First-principles data

- additional C atom in a-Ti35Si22N43, in one cell, at the highest saddle of the easiest endless path, with nearby atoms Si 1.77, Ti 1.94, Ti 1.98 Å away, without zero-point energy: RPBE on rescaled r2SCAN geometries (remark: not checked against measurements; for H in metallic glasses such barriers are mostly above the measured ones; a learned potential made the glass) permeation activation energy per atom relative to diamond 2.76 eV
- beta-Ga2O3 (space group C2/m), Al on Ga's site next to interstitial O, charge +1, at a 6-fold site of Ga and a 3-fold site of O, C1 symmetry, atom: the defect's O, with 1 O and 1 Al as neighbours: DFT-r2SCAN largest principal self-force constant with all other atoms frozen 44.1 eV/Å², on-site IFC (intermediate axis, other atoms fixed) 9.82 eV/Å², smallest eigenvalue of the on-site force-constant matrix with all other atoms held fixed 4.32 eV/Å²
- monoclinic HfO2 (space group P21/c), aluminum incorporated on the hafnium sublattice adjacent to aluminum incorporated on the hafnium sublattice (AlHf–AlHf), net spin 1 μB at charge -1 and 0 μB at charge -2, in a metastable form at charge -1: HISS (remark: one charge is never the lowest (negative U); such values missed their lab check) Franck–Condon shift d_FC in charge state -1, from the geometry of charge state -2 1.29 eV, S_HR in charge state -1, from the geometry of charge state -2 36, 1D effective phonon energy ħΩ, charge -1, -1/-2 CCD 31 meV, Franck–Condon shift d_FC in charge state -2, from the geometry of charge state -1 1.49 eV, S_HR in charge state -2, from the geometry of charge state -1 39, 1D effective phonon energy ħΩ, charge -2, -1/-2 CCD 34 meV
- RuAl(110)/Pca2_1-Hf0.5Zr0.5O2(001)/RuAl(110) heterostructure under short-circuit boundary conditions, 8 cation planes thick, ordered alloy, CsCl-type RuAl strained to fit the film, abrupt single-domain model, polarization counted from cubic fluorite, with 1/2 O removed for each outermost cation at its top interface, polarized away from the top interface: spin-polarized r2SCAN+rVV10 on geometries relaxed without spin (remark: not checked against measurements; includes any change in the interface's reconstruction) uncorrected oxygen removal energy at the stoichiometric interface with respect to O2 at 0 K 3.92 eV per O removed
- amorphous InGaZnO4 with 6.9 OH per nm², band of the bend of OH bonded to Ga (the lower in wavenumber of 2 such; one mode per cell) at the reacting site before the step O-HfCl3* + H2O → O-HfCl2(OH)* + HCl (earlier: HfCl4 binds at O-H and loses Cl as HCl), 1.2 nm² cell: DFT-PBEsol (remark: such values missed their lab check in r2SCAN+rVV10; one small patch, and a learned potential made the glass; other bonds also changed, which the equation doesn't show) ω_harm 836 cm-1
- the reaction Rh(MeCp)(chd)* → Rh(cyclo[C(CH2)CHCHCHCH])(chd)* + H* on Rh(111) precovered with 7.6 O per nm², 1.57 nm² cell, chd: 1,3-cyclohexadiene: rev-vdW-DF2 (remark: the layer has a lower arrangement that the search missed; the barrier may be too high, as the path starts above the reactants' lowest state; the layer rearranges into a higher form than its reference, and a lower one may exist; the search may have missed a lower arrangement of the layer) length of the breaking C-H bond in the transition state 1.48 Å, ν_imag of the transition state (magnitude, slab frozen) 895 cm-1, net adsorbate charge at the transition state from Bader analysis 0.42 e, ZPVE correction to the forward barrier height -0.18 eV
- alpha-Al2O3, tungsten incorporated on the aluminum sublattice (WAl), net spin 1 μB at charge -2 and 0 μB at charge -3: DD-r2SCAN (remark: one charge is never the lowest (negative U); a lower state was found; such values missed their lab check) Franck-Condon photoionization energy for electron release from charge -3 3.25 eV, vertical optical emission energy, defect to valence band, charge -3 before capture 6.90 eV
- In-Ga-O in the amorphous phase (In:Ga at. ratio 1:5), O atom (bonded to 1 In and 2 Ga; 3.09 Å from the defect) at an O vacancy (charge +2; the missing O was bonded to 1 In and 2 Ga; nearest metals Ga at 2.2 Å, Ga at 2.4 Å, Ga at 2.8 Å, Ga at 2.8 Å and In at 2.9 Å): LAK on r2SCAN geometries (remark: such values missed their lab check; a learned potential made the glass) C_Q(¹⁷O) -3.89 MHz